{"formula": "orthorhombic WMo5", "sg": "Cmmm, no. 65", "xc": "r²SCAN", "states at Fermi level with spin-orbit coupling [per eV per atom]": 0.50}
{"formula": "orthorhombic TaFeIrPt", "sg": "Pmmm, no. 47", "xc": "r²SCAN", "remark": "metallic, and in good metals electrons carry most of the heat", "bulk over shear modulus": 1.85, "longitudinal sound speed [km/s]": 5.03, "transverse sound speed [km/s]": 2.82, "mean sound speed [km/s]": 3.14, "Debye temperature [K]": 383, "minimum lattice thermal conductivity [W/(m K)]": 1.0}
{"formula": "monoclinic Sc3NiPd", "sg": "P2_1/m, no. 11", "xc": "r²SCAN", "electrons per atom (filled shells, Sc 3d)": 1.8, "band centre from the Fermi level (filled shells, Sc 3d) [eV]": -1.76, "electrons per atom (filled shells, Ni 3d)": 8.9, "band centre from the Fermi level (filled shells, Ni 3d) [eV]": -2.28, "electrons per atom (filled shells, Pd 4d)": 9.3, "band centre from the Fermi level (filled shells, Pd 4d) [eV]": -3.67}
{"formula": "monoclinic K2ScCrO4", "sg": "P2/m, no. 10", "xc": "r2SCAN+U", "hole mass (along b) [m_e]": 2.8, "hole mass (along a) [m_e]": 12}
{"formula": "TiNb3C4", "sg": "Cmmm", "xc": "r²SCAN", "shear modulus [GPa]": 212, "Young's modulus [GPa]": 515, "Poisson ratio": 0.21, "density [g/cm³]": 7.08, "hydrostatic bulk modulus [GPa]": 301, "universal anisotropy index": 0.12}
{"formula": "tetragonal Ba2PdAl4Si3", "sg": "P-4m2, no. 115", "xc": "r²SCAN", "formation energy [eV per atom]": -0.4}
{"formula": "SrCu4Sn", "sg": "F-43m", "xc": "HSE", "calculated least direct gap [eV]": 1.09, "calculated band gap with spin-orbit coupling [eV]": 0.38, "calculated least direct gap with spin-orbit coupling [eV]": 1.05}
{"formula": "hexagonal CsCuCl3", "sg": "P6_122, no. 178", "lab value": "CsCuCl3 (hexagonal, P6122): optical gap 2.2 eV (film, 298 K, direct, UV-Vis Tauc plot)", "xc": "r2SCAN+U+rVV10", "calculated least direct gap [eV]": 1.45}
{"formula": "orthorhombic Ta4Ga2C", "sg": "Pbam, no. 55", "xc": "r²SCAN", "plasma frequency [eV]": 3.52, "rms Fermi velocity [×10⁵ m/s]": 4.52, "resistivity times mean free path [×10⁻¹⁶ Ω m²]": 18.7, "lowest plasma frequency [eV]": 2.07, "highest plasma frequency [eV]": 5.27, "resistivity times mean free path along best axis [×10⁻¹⁶ Ω m²]": 8.47}
{"formula": "orthorhombic K2NaHgCl5", "sg": "Cmc2_1, no. 36", "xc": "r2SCAN+rVV10", "formation energy [eV per atom]": -1.8}
{"formula": "trigonal Eu3MgTa2O9", "sg": "P-3m1, no. 164", "xc": "r²SCAN", "formation energy [eV per atom]": -3.3}
{"formula": "monoclinic NaFe2Cl8", "sg": "C2/m, no. 12", "xc": "r2SCAN+U+rVV10", "field gradient Vzz (Na) [×10²¹ V/m²]": -0.22, "field gradient's asymmetry (Na)": 0.13, "quadrupole coupling size (Na) [MHz]": 0.563, "highest NQR line (Na) [MHz]": 0.282, "field gradient Vzz (Fe) [×10²¹ V/m²]": 4.44, "field gradient's asymmetry (Fe)": 0.26}
{"formula": "tetragonal CaCu4As2", "sg": "P4_2/mnm, no. 136", "xc": "r²SCAN", "reflectance (450 nm) [%]": 46, "reflectance (550 nm) [%]": 52, "reflectance (633 nm) [%]": 51, "reflectance (650 nm) [%]": 51}
{"formula": "monoclinic La2Ni2Al", "sg": "C2/c, no. 15", "xc": "r²SCAN", "field gradient Vzz (La) [×10²¹ V/m²]": 10.6, "field gradient's asymmetry (La)": 0.66, "quadrupole coupling size (La) [MHz]": 52.7, "highest NQR line (La) [MHz]": 10.8, "field gradient Vzz (Ni) [×10²¹ V/m²]": 6.94, "field gradient's asymmetry (Ni)": 0.11}
{"formula": "hexagonal Zr3Cu4Ge2", "sg": "P-62m, no. 189", "xc": "r²SCAN", "mean interband ε2 from 800 to 2500 nm": 28}
{"formula": "tetragonal VCuZnAl", "sg": "P4mm, no. 99", "xc": "r²SCAN", "bulk modulus [GPa]": 126}
{"formula": "orthorhombic Hf2Ir5Ge", "sg": "Pbam, no. 55", "xc": "r²SCAN", "colour CIELAB (L*)": 77, "colour CIELAB (a*)": 0.00, "colour CIELAB (b*)": -1, "colour CIELAB (C*)": 1}
{"formula": "cubic V3Cu2N", "sg": "P4_132, no. 213", "xc": "r²SCAN", "nearest neighbours (V–N) [Å]": 2.00, "nearest neighbours (Cu–Cu) [Å]": 2.37}
{"formula": "cubic Ba2MgFeO6", "sg": "Fm-3m, no. 225", "xc": "r2SCAN+U", "shear modulus [GPa]": 69.3, "Young's modulus [GPa]": 176, "Poisson ratio": 0.27, "density [g/cm³]": 5.90, "hydrostatic bulk modulus [GPa]": 126, "universal anisotropy index": 0.22}
{"formula": "orthorhombic Ti3Pt4Cu", "sg": "Pmma, no. 51", "xc": "r²SCAN", "volume [Å³ per atom]": 15}
{"formula": "Sn2OF2", "sg": "C2/m", "xc": "GW (G₀W₀@r2SCAN)", "calculated least direct gap [eV]": 4.20, "quasiparticle weight at valence top": 0.79, "quasiparticle weight at conduction bottom": 0.81, "calculated band gap with spin-orbit coupling [eV]": 4.02, "calculated least direct gap with spin-orbit coupling [eV]": 4.18}
{"formula": "rhombohedral TaNb6Ni6", "sg": "R-3m, no. 166", "xc": "r²SCAN", "mean Bader basin volume (Ta) [Å³]": 15.2, "mean Bader basin volume (Nb) [Å³]": 15.3, "mean Bader basin volume (Ni) [Å³]": 13.2}
{"formula": "monoclinic Y(SO4)(OH)", "sg": "P2_1/c, no. 14", "xc": "r²SCAN", "electron effective mass [electron masses]": 7.20}
{"formula": "SrCaF4", "sg": "I41/amd", "xc": "r²SCAN", "gap slope with pressure [meV/GPa]": 68.7, "calculated gap slope with log volume [eV]": -5.59, "calculated least direct gap slope with log volume [eV]": -5.59, "hydrostatic bulk modulus [GPa]": 81.3}
{"formula": "monoclinic Ta2MnPd8", "sg": "C2/m, no. 12", "xc": "r²SCAN", "plasma frequency [eV]": 2.49, "rms Fermi velocity [×10⁵ m/s]": 2.60, "resistivity times mean free path [×10⁻¹⁶ Ω m²]": 23.3, "lowest plasma frequency [eV]": 2.29, "highest plasma frequency [eV]": 2.74, "resistivity times mean free path along best axis [×10⁻¹⁶ Ω m²]": 20.6}
{"formula": "monoclinic PtAu2Zn3", "sg": "C2/c, no. 15", "xc": "r²SCAN", "resistivity times mean free path along worst axis [×10⁻¹⁶ Ω m²]": 12.3}
{"formula": "cubic HfNbMnFe", "sg": "F-43m, no. 216", "xc": "r²SCAN", "formation energy [eV per atom]": 0.0}
{"formula": "orthorhombic LaNi2Al2", "sg": "Fddd, no. 70", "xc": "r²SCAN", "mean Bader basin volume (La) [Å³]": 22.0, "mean Bader basin volume (Ni) [Å³]": 22.3, "mean Bader basin volume (Al) [Å³]": 11.7}
{"formula": "monoclinic VPO4·2H2O", "sg": "P2_1/c, no. 14", "xc": "r2SCAN+U", "energy above hull [meV/atom]": 5, "density [g/cm³]": 2.67}
{"formula": "FeP3O9", "sg": "P-1", "xc": "r2SCAN+U shifted to the HSE06 gap", "refractive index at 589 nm (at 19° from b)": 1.67, "refractive index at 589 nm (at 42° from a)": 1.70, "refractive index at 589 nm (at 54° from a)": 1.77}
{"formula": "rhombohedral K2TiW3O12", "sg": "R-3m, no. 166", "xc": "r²SCAN", "mean Bader charge (K) [e]": 0.93, "mean Bader charge (Ti) [e]": 2.40, "mean Bader charge (W) [e]": 3.19, "mean Bader charge (O) [e]": -1.15}
{"formula": "orthorhombic Bi2Te3", "sg": "Pnma, no. 62", "xc": "r2SCAN+rVV10", "mean Bader basin volume (Bi) [Å³]": 28.4, "mean Bader basin volume (Te) [Å³]": 39.6}